First-principles data

1. Fe7GaAl4 in P-3m1: DFT (r2SCAN) (remark: doubtful: it includes the strain energy of another functional's geometry) formation energy -0.17 eV/atom
2. 1T-TiSe2 in P-3m1, point defect As_Ti, substitution level 1/9: rVV10 mean density of states in a window of roughly ±0.4 eV centred on EF 0.306 states/eV per atom
3. Ca2Al2O5 in Ima2, point defect Co_Al (4-fold site), substitution level 1/8: DD-RSH-CAM calculated largest spacing between adjacent energy levels near the Fermi level 6.126 eV, calculated E_LUMO − E_HOMO 6.126 eV, net spin magnetic moment per cell 4 μ_B, largest local magnetic moment (spin contribution) 3.313 μ_B
4. Ba5Sb4 in P2_1/c, point defect S_Sb (7-fold site), substitution level 1/16: DFT (r2SCAN) lattice parameter a 9.975 Å, unit cell dimension b 9.125 Å, unit-cell parameter c 9.088 Å, avg. dopant–NN distance (7 neighbors) 3.428 Å, ΔV/V (per-atom volumes) -1.712 %
5. Ti4TaGe3 in C2/c, point defect Al_Ge (next to 2 Ge and 8 Ti), substitution level 1/12: DFT (r2SCAN) lattice parameter a 11.26 Å, unit cell dimension b 10.02 Å, unit-cell parameter c 5.161 Å, avg. dopant–NN distance (10 neighbors) 2.666 Å, ΔV/V (per-atom volumes) 0.294 %
6. FePtCu2 in P4mm: MACE-MPA-0 (machine-learned potential) softest optical mode frequency at q = 0 (negative if unstable) 94.52 cm^-1
7. Sr3NbTi2O9 in P-3m1, neutral point defect V_O (next to 2 Ti), supercell of 30 atoms: DFT (r2SCAN) mean density of states in a window of roughly ±0.4 eV centred on EF 0.292 states/eV per atom
8. ordered Cd0.25Zn0.75S0.75Se0.25 in Amm2, neutral point defect Zn_Cd, 32-atom supercell, referenced to the pure elements: PET-MAD-S 1.6 (machine-learned potential) formation energy -0.60 eV
9. N2S3Cl2, point defect As_S (site 3 of 3) in a sheet, substitution level 1/15: DFT (r2SCAN) (remark: doubtful) electron affinity (EA) 4.83 eV
10. Pt5Ni4 in C2/m, (100) surface, 8.0 Å film: r2SCAN+rVV10 vacuum work function 4.67 eV
11. Bi2SbAu3F18 in Immm: hybrid DFT (HSE06) calculated bandgap 0.00 eV
12. Mg2ZnN2 in C2/m, (100)-oriented surface, film 9.3 angstroms in thickness: BEEF-vdW ionization potential (IP) 4.79 eV
13. ZrRhAs in F-43m: DFT (LDA) (remark: doubtful: it includes the strain energy of another functional's geometry) formation energy -1.05 eV/atom
14. Ba2IrCuS5O in Cm: DFT-PBEsol formation energy -1.02 eV/atom
15. La3Rh2Pt7 in C2/m, neutral point defect V_Rh, supercell of 36 atoms: r2SCAN+rVV10 mean density of states in a window of roughly ±0.4 eV centred on EF 0.671 states/eV per atom
16. Li4SrBi2 in R-3m: hybrid DFT (HSE06) lattice parameter a 4.794 Å, unit-cell parameter c 25.70 Å, volumetric mass density 5.194 g cm⁻³, mean nearest-neighbour (NN) spacing 2.915 Å, minimum atomic pair distance r_min 2.784 Å
17. Mn2Pt3Ni5 in P4/mmm: PBEsol+DMFT largest local d moment surviving at long times in the paramagnet 3.440 μ_B, maximum short-time (τ = 0) d-shell moment 3.616 μ_B
18. Sc3Ir2Co in P-3m1, point defect Zr_Sc (next to 1 Co and 7 Ir), 16.7% Zr substitution: MN15-L mean density of states in a window of roughly ±0.4 eV centred on EF 0.288 states/eV per atom, net spin magnetic moment per cell 1.315 μ_B, largest local magnetic moment (spin contribution) 1.690 μ_B
19. Ca2TiNi3As4 in C222, Sb substituting for As (site 2 of 3), 1 in 12: BEEF-vdW mean density of states in a window of roughly ±0.4 eV centred on EF 0.495 states/eV per atom
20. CsBr3 in Pnma, (001)-oriented surface, film 14.3 angstroms in thickness: DFT (r2SCAN) calculated direct band gap 2.541 eV
21. Fe6ZnInN2 in Fm-3m, neutral In vacancy, 40-atom cell: PBEsol+DMFT largest local d moment surviving at long times in the paramagnet 1.387 μ_B, maximum short-time (τ = 0) d-shell moment 2.151 μ_B
22. InSiTe3 in P-31m: rev-vdW-DF2 (remark: doubtful: the gap is so narrow that the bands may be inverted) electron effective mass m* 0.23 m0
23. MnPtCu2 in I4/mmm: DFT (LDA) mean density of states in a window of roughly ±0.4 eV centred on EF 0.462 states/eV per atom, spin polarization near the Fermi level -12.93 %, largest local magnetic moment (spin contribution) 3.525 μ_B
24. Mo15Co in Pm-3m: DFT-PBEsol mean density of states in a window of roughly ±0.4 eV centred on EF 0.810 states/eV per atom, spin polarization near the Fermi level -3.81 %, largest local magnetic moment (spin contribution) 1.301 μ_B